* Bi3Ca6Br2Cl (P31m): PBEsol calculated direct band gap 1.061 eV
* ZnCu2Ni (P4/mmm), +1.5% uniaxial strain along [001]: PBEsol (remark: doubtful) Fermi velocity averaged over the Fermi surface 6.153 10⁵ m/s